1. Bi$_2$Si$_3$O$_9$ [P6$_3$/m], temperature: 300: GGA-PBEsol lattice thermal conductivity along c at 300 K by the Boltzmann equation in PBEsol 2.25 W/(m K)